crystal & case & functional & remark & result \\
\hline
amorphous In2O3 & In atom (bonded to 5 O at 2.07 to 2.19 Å), defect-free, quenched sample 2 & LAK on r2SCAN geometries & such values missed their lab check, which had only other elements; a learned potential made the glass & QCC C_Q for In-115 174 MHz \\
amorphous multicomponent oxide with In, Ga and Zn cations in a mole ratio of 5:1:6 & In atom (with a share of the trapped electrons; neighbours O at 2.09, 2.25 and 2.32 Å; H at 2.21 Å; nearest metal In at 2.88 Å; 1.92 Å from the defect) at an O vacancy holding one H (charge -1; as H on metal; the missing O was bonded to 3 In; nearest metals In at 1.9 Å, In at 2.2 Å, In at 2.4 Å, In at 2.5 Å and Ga at 3.6 Å) & r2SCAN meta-GGA & such values missed their lab check, which had only other elements; a learned potential made the glass; it may ionize in a larger cell; metals trap two of the electrons, and in HSE06 such forms are almost never as stable as charge +1; includes a lasting rearrangement of the glass & QCC C_Q for In-115 -372 MHz; quadrupolar asymmetry parameter ηQ 0.52 \\
melt-quenched amorphous InGaZnO4 (quench rate 270 K/ps) & In atom (bonded to 6 O; to 5 O without the defect; 3.98 Å from the defect) at an O vacancy (charge +2; the missing O was bonded to 2 Ga and 1 Zn; nearest metals Ga at 2.1 Å, Ga at 2.7 Å, Zn at 2.7 Å, Ga at 3.4 Å and Zn at 3.9 Å) & LAK on r2SCAN geometries & such values missed their lab check, which had only other elements; a learned potential made the glass & QCC C_Q for In-115 -230 MHz \\
amorphous In-Zn oxide (In:Zn = 5:1) & In atom (with a share of the trapped electrons; neighbours O at 2.14, 2.16, 2.20 and 2.34 Å; nearest metal In at 3.08 Å; 3.84 Å from the defect) at interstitial H (charge -1; as a hydroxyl; nearest metals In at 2.7 Å, In at 2.8 Å, In at 2.8 Å, In at 2.8 Å and In at 2.9 Å) & LAK on r2SCAN geometries & such values missed their lab check, which had only other elements; a learned potential made the glass; metals trap two of the electrons, and in HSE06 such forms are almost never as stable as charge +1; includes a lasting rearrangement of the glass & QCC C_Q for In-115 161 MHz; quadrupolar asymmetry parameter ηQ 0.41 \\
amorphous In-Zn oxide (In:Zn = 1:1) & In atom (bonded to 6 O; 3.56 Å from the defect) at interstitial H (charge +1; as a hydroxyl; nearest metals Zn at 2.5 Å, In at 2.6 Å, In at 2.6 Å, Zn at 2.6 Å and Zn at 2.9 Å) & LAK on r2SCAN geometries & such values missed their lab check, which had only other elements; a learned potential made the glass; includes a lasting rearrangement of the glass; the sign means little, as η is near 1 & QCC C_Q for In-115 -174 MHz \\
amorphous multicomponent oxide with In, Ga and Zn cations in a mole ratio of 3:1:2 & In atom (bonded to 5 O; to 6 O without the defect; 2.45 Å from the defect) at an O vacancy (charge 0; the missing O was bonded to 2 In and 1 Ga; nearest metals Ga at 1.5 Å, In at 1.8 Å, In at 2.5 Å, Ga at 3.4 Å and Zn at 3.5 Å) & r2SCAN meta-GGA & such values missed their lab check, which had only other elements; a learned potential made the glass & QCC C_Q for In-115 -220 MHz; quadrupolar asymmetry parameter ηQ 0.11 \\
amorphous multicomponent oxide with In, Ga and Zn cations in a mole ratio of 4:1:1 & In atom (bonded to 6 O at 2.09 to 2.48 Å), defect-free, quenched sample 3 & r2SCAN meta-GGA & such values missed their lab check, which had only other elements; a learned potential made the glass & QCC C_Q for In-115 279 MHz; quadrupolar asymmetry parameter ηQ 0.81 \\
amorphous multicomponent oxide with In, Ga and Zn cations in a mole ratio of 2:1:2 & In atom (bonded to 5 O at 2.04 to 2.40 Å), defect-free, quenched sample 4 & LAK on r2SCAN geometries & such values missed their lab check, which had only other elements; a learned potential made the glass & QCC C_Q for In-115 254 MHz \\
amorphous In-Ga-Zn oxide (In:Ga:Zn = 3:1:1) & In atom (bonded to 5 O; 3.99 Å from the defect) at interstitial H (charge -1; as a hydroxyl; nearest metals Zn at 2.5 Å, Ga at 2.5 Å, Zn at 2.5 Å, In at 2.6 Å and In at 2.8 Å) & LAK on r2SCAN geometries & such values missed their lab check, which had only other elements; a learned potential made the glass; it may ionize in a larger cell; metals trap two of the electrons, and in HSE06 such forms are almost never as stable as charge +1; includes a lasting rearrangement of the glass & QCC C_Q for In-115 207 MHz \\
amorphous multicomponent oxide with In, Ga and Zn cations in a mole ratio of 2:1:1 & In atom (bonded to 5 O; 3.89 Å from the defect) at interstitial H (charge -1; as H on metal; nearest metals Ga at 1.8 Å, In at 2.1 Å, Zn at 2.6 Å, Zn at 2.7 Å and In at 3.0 Å) & HSE06 on r2SCAN geometries & such values missed their lab check, which had only other elements; a learned potential made the glass; usually not the lowest form at this charge & QCC C_Q for In-115 318 MHz \\
amorphous In-Ga-Zn oxide (In:Ga:Zn = 5:1:3) & In atom (bonded to 5 O; 4.00 Å from the defect) at an O vacancy holding one H (charge +1; as H on metal; the missing O was bonded to 2 In and 2 Zn; nearest metals Zn at 1.7 Å, In at 2.5 Å, In at 2.7 Å, Zn at 2.8 Å and Ga at 3.1 Å) & HSE06 on r2SCAN geometries & such values missed their lab check, which had only other elements; a learned potential made the glass; includes a lasting rearrangement of the glass & QCC C_Q for In-115 125 MHz \\
amorphous In-Ga-Zn oxide (In:Ga:Zn = 2:2:1) & In atom (bonded to 4 O at 2.03 to 2.08 Å), defect-free, quenched sample 6 & LAK on r2SCAN geometries & such values missed their lab check, which had only other elements; a learned potential made the glass & QCC C_Q for In-115 -222 MHz \\
amorphous In-Ga mixed oxide with a molar In-to-Ga ratio of 1:1 & In atom (neighbours O at 2.06, 2.09, 2.12, 2.15 and 2.39 Å; nearest metal In at 3.29 Å; 2.2 Å from the defect) at an O vacancy (charge +2; the missing O was bonded to 2 In and 1 Ga; nearest metals In at 2.2 Å, In at 2.2 Å, Ga at 2.3 Å, Ga at 3.5 Å and Ga at 3.5 Å) & HSE06 on r2SCAN geometries & such values missed their lab check, which had only other elements; a learned potential made the glass & QCC C_Q for In-115 -203 MHz; quadrupolar asymmetry parameter ηQ 0.59 \\
amorphous In-Ga oxide (In:Ga = 2:1) & In atom (bonded to 5 O; 3.20 Å from the defect) at interstitial H (charge +1; as a hydroxyl; nearest metals Ga at 2.4 Å, In at 2.7 Å, Ga at 2.8 Å, Ga at 3.0 Å and In at 3.2 Å) & LAK on r2SCAN geometries & such values missed their lab check, which had only other elements; a learned potential made the glass & QCC C_Q for In-115 -215 MHz \\
amorphous In-Ga mixed oxide with a molar In-to-Ga ratio of 3:1 & In atom (bonded to 5 O; to 6 O without the defect; 2.52 Å from the defect) at an O vacancy holding one H (charge -1; as H on metal; the missing O was bonded to 3 In and 1 Ga; nearest metals In at 2.1 Å, Ga at 2.2 Å, In at 2.5 Å, In at 2.7 Å and In at 3.7 Å) & HSE06 on r2SCAN geometries & such values missed their lab check, which had only other elements; a learned potential made the glass; it may ionize in a larger cell; metals trap two of the electrons, and in HSE06 such forms are almost never as stable as charge +1 & QCC C_Q for In-115 -302 MHz \\
amorphous multicomponent oxide with In, Ga and Zn cations in a mole ratio of 10:1:1 & In atom (bonded to 6 O at 2.11 to 2.28 Å), defect-free, quenched sample 3 & r2SCAN with semicore states & such values missed their lab check, which had only other elements; a learned potential made the glass & QCC C_Q for In-115 -73 MHz \\